an intermediate of the gas-phase oxidative addition Rh(acac)(CO) + CH4 → RhH(acac)(CH3)(CO) (singlet, with both the old and the new bonds; acac: acetylacetonate) was studied in r²SCAN-D4//ωB97X-D3(BJ) (remark: not checked against measurements), where its ΔH(298 K) relative to separated reactants equals -64.3 kJ mol⁻¹.